formula & system & functional & remark & result \\
\hline
Ir(hfac)(CO)2(ads) → Ir(CF3C(O)CC(CF3)O)(CO)2(ads) + H(ads) on Ir(211) bearing 4.4 Al atoms per square nanometre & 1.82 nm² cell, hfac: hexafluoroacetylacetonate & r2SCAN+rVV10//rev-vdW-DF2 & the same calculation in rev-vdW-DF2 missed its lab check on clean surfaces' barriers; it may split as it lands; the barrier may be too high, as the path starts above the reactants' lowest state & barrier height from the adsorbed reactant to the transition state 1.30 eV \\
loss of one H atom from adsorbed CH2CHCHCH to the surface, forming CHCHCHCH* and H*, on Al-terminated Ni2Al3(10-11) & - & r2SCAN+rVV10//rev-vdW-DF2 & the same calculation in rev-vdW-DF2 missed its lab check & barrier height from the adsorbed reactant to the transition state 1.52 eV \\
Rh(acac)(CO)* → Rh(acac)* + CO* on the Rh(100) surface & acac: acetylacetonate & RPBE//rev-vdW-DF2 & - & barrier height from the adsorbed reactant to the transition state 0.48 eV \\
surface reaction CH3CH2OH_ads → CH3CHOH_ads + H_ads on Mo(110) with 3.6 × 10¹⁴ cm⁻² of preadsorbed PF3 & in-plane cell area 1.12 nm² & rev-vdW-DF2 & this method missed its lab check on clean surfaces' barriers & barrier height from the adsorbed reactant to the transition state 0.76 eV; Ea,rev (from separately adsorbed products) 1.12 eV; ETS(covered) − ETS(clean), both relative to the gas phase -0.24 eV \\
CH2CH(CH)O* → CH2CHO* + CH* on Pt(111) & - & optB88-vdW//rev-vdW-DF2 & the same calculation in rev-vdW-DF2 missed its lab check & barrier height from the adsorbed reactant to the transition state 0.59 eV \\
on-surface decomposition Al(N(CH3)2)* → Al* + N(CH3)2* over Al/Ru-terminated RuAl(110) & - & r2SCAN+rVV10//rev-vdW-DF2 & the same calculation in rev-vdW-DF2 missed its lab check; the slab's lower magnetic state isn't used & barrier height from the adsorbed reactant to the transition state 0.84 eV \\
reaction Si2H6* → SiH3SiH2* + H* on Si-terminated C54-TiSi2(111) precovered with 3.9 (Cp) per nm² & in-plane cell area 1.82 nm² & optB88-vdW//rev-vdW-DF2 & the same calculation in rev-vdW-DF2 missed its lab check on clean surfaces' barriers; the layer has a lower arrangement that the search missed; the saddle has no imaginary mode on a rigid slab; getting through the layer probably has a higher barrier & barrier height from the adsorbed reactant to the transition state 0.92 eV; apparent activation energy relative to the gas-phase reactant 0.45 eV \\
dissociation of adsorbed CH3CH2I into CH3CHI* and H* on Ru(0001) bearing 1.3 2,3-dimethyl-1,3-butadiene per nm² & 1.59 nm² cell, dmbd: 2,3-dimethylbutadiene & optB88-vdW//rev-vdW-DF2 & the same calculation in rev-vdW-DF2 missed its lab check on clean surfaces' barriers; only an estimate, as no saddle converged; further bonds break past the saddle; the top lies below the separated reactants or products & barrier height from the adsorbed reactant to the transition state 0.77 eV; Ea,rev (from separately adsorbed products) -0.91 eV \\
transfer of one hydrogen atom from Si2H6* to the surface, leaving SiH3SiH2*, on Cl-modified NiSi(111) (Ni/Si-terminated, 6.9 preadsorbed Cl/nm²) & in-plane cell area 1.16 nm² & r2SCAN+rVV10//rev-vdW-DF2 & the same calculation in rev-vdW-DF2 missed its lab check on clean surfaces' barriers; the surface itself rearranges; the top lies below the separated reactants or products & barrier height from the adsorbed reactant to the transition state -0.03 eV \\
Co(CH3N(CH3)CH2CHN(CH3)CH3)Cl2(a) → CoCl2(a) + CH3N(CH3)CH2CHN(CH3)CH3(a) on cobalt (0001) & - & r2SCAN+rVV10//rev-vdW-DF2 & the same calculation in rev-vdW-DF2 missed its lab check; its magnetic state may differ from rev-vdW-DF2's & barrier height from the adsorbed reactant to the transition state 0.29 eV \\
SiH2I2(ads) → SiHI2(ads) + H(ads) on Si-terminated CoSi2(111) at an EtCp precoverage of 3.4 nm⁻² & in-plane cell area 1.49 nm² & RPBE//rev-vdW-DF2 & the layer has a lower arrangement that the search missed; the barrier may be too low, as DFT didn't follow the whole path; the reactant is unbound in this method, so this means little & barrier height from the adsorbed reactant to the transition state 2.29 eV \\
the reaction Hf(MeCp)2(NH2)* → Hf(MeCp)2* + NH2* on Hf/N-terminated HfN(100) & - & rev-vdW-DF2 & this method missed its lab check & barrier height from the adsorbed reactant to the transition state 1.02 eV \\
reaction Ni(tmeda)Cl2* → Ni(CH3N(CH2)CH2CH2N(CH3)CH3)Cl2* + H* on Al/Ni-terminated NiAl(110) precovered with 3.0 CH3CH(CH2)CH3 per nm² & 1.64 nm² cell, tmeda: tetramethylethylenediamine & rev-vdW-DF2 & this method missed its lab check on clean surfaces' barriers; the barrier may be far too high, as the path may not begin at the reactant's lowest pose; the barrier may be too low, as DFT didn't follow the whole path & barrier height from the adsorbed reactant to the transition state 1.81 eV; apparent activation energy relative to the gas-phase reactant 0.57 eV; ETS(covered) − ETS(clean), both relative to the gas phase 0.84 eV \\
reaction SiH3N(CH3)2* → N(CH3)2* + SiH3* on Si-terminated TaSi2(10-12) whose surface already holds 7.9 CH3O per nm² & in-plane cell area 1.53 nm² & RPBE//rev-vdW-DF2 & the surface itself rearranges; the layer rearranges into a lower form than its reference; an adsorbed state may be short-lived; it may split as it lands; the layer has a lower arrangement that the search missed; counts from the reactant's rearranged layer; the top may be too high, as its layer is in a higher form than the reactant's; the search may have missed a lower arrangement of the layer; may include a further rebuilding of the surface; only an estimate, as no saddle converged; the reactant is unbound in this method, so this means little & barrier height from the adsorbed reactant to the transition state 2.93 eV \\
reaction Al(N(CH3)2)2(Cp)* → Al(N(CH3)2)(Cp)* + N(CH3)2* on Al-terminated D023-ZrAl3(110) & - & RPBE//rev-vdW-DF2 & - & barrier height from the adsorbed reactant to the transition state 0.36 eV; apparent activation energy relative to the gas-phase reactant -0.75 eV \\
reaction Sc(cyclo[CCHCHCHCH])Cp2* → ScCp2* + cyclo[CCHCHCHCH]* on Sc/Si-terminated ScSi(010) (axes c < a < b) & - & optB88-vdW//rev-vdW-DF2 & the same calculation in rev-vdW-DF2 missed its lab check; an adsorbate's ring lies on the surface, and has nearly left its metal; the saddle has no imaginary mode on a rigid slab; the barrier may be too low, as DFT didn't follow the whole path & barrier height from the adsorbed reactant to the transition state 0.91 eV \\
the reaction Co(CO)4* → Co(CO)3* + CO* on Co/Si-terminated CoSi(100) precovered with 13.7 Si per nm² & 1.17 nm² cell & RPBE//rev-vdW-DF2 & the surface itself rearranges; the saddle has no imaginary mode on a rigid slab & barrier height from the adsorbed reactant to the transition state 0.22 eV \\
CHOH* → HCO* + H* step on a θ-CuAl2(101) slab with mixed Al/Cu termination & - & RPBE//rev-vdW-DF2 & - & barrier height from the adsorbed reactant to the transition state 0.81 eV \\
SiH4* → SiH3* + H* on Si-terminated PtSi(011) (b < a < c) with 6.3 Cl nm⁻² preadsorbed & in-plane cell area 1.58 nm² & optB88-vdW//rev-vdW-DF2 & the same calculation in rev-vdW-DF2 missed its lab check on clean surfaces' barriers; the surface itself rearranges & barrier height from the adsorbed reactant to the transition state 0.50 eV; Ea,rev (from separately adsorbed products) 0.58 eV; apparent activation energy relative to the gas-phase reactant 0.24 eV \\
SiH3N(CH3)2* → SiH2N(CH3)2* + H* on Si-terminated IrSi(011) (b < a < c) with 19.1 Ir nm⁻² preadsorbed & in-plane cell area 1.57 nm² & rev-vdW-DF2 & this method missed its lab check on clean surfaces' barriers; it may split as it lands; the saddle is mainly another motion than the bond's breaking & barrier height from the adsorbed reactant to the transition state 0.08 eV \\
surface reaction Si2H6* → SiH3SiH2* + H* on the (110) face of CsCl-type RuSi with mixed Ru–Si termination and 3.1 preadsorbed PF3 per nm² & in-plane cell area 0.97 nm² & RPBE//rev-vdW-DF2 & an adsorbate has partly split; it may split as it lands & barrier height from the adsorbed reactant to the transition state 0.67 eV \\
the reaction SiHCl3* → SiHCl2* + Cl* on Si-terminated Mo3Si(110) precovered with 14.8 F per nm² & 1.35 nm² cell & r2SCAN+rVV10//rev-vdW-DF2 & the same calculation in rev-vdW-DF2 missed its lab check on clean surfaces' barriers; the surface itself rearranges; the layer rearranges into a lower form than its reference; the layer has a lower arrangement that the search missed; the barrier may be too high, as the path starts above the reactants' lowest state; counts from the reactant's rearranged layer; the top may be too high, as its layer is in a higher form than the reactant's; may include a further rebuilding of the surface; a lower path may have been missed & barrier height from the adsorbed reactant to the transition state 3.35 eV \\
reaction H2* → 2 H* on Al-terminated Al3Ti(110) precovered with 3.6 N(CH3)2 per nm² & in-plane cell area 1.4 nm² & rev-vdW-DF2 & this method missed its lab check on clean surfaces' barriers; DFT didn't follow the whole path & barrier height from the adsorbed reactant to the transition state 0.52 eV; Ea,rev (from separately adsorbed products) 1.23 eV; apparent activation energy relative to the gas-phase reactant 0.44 eV \\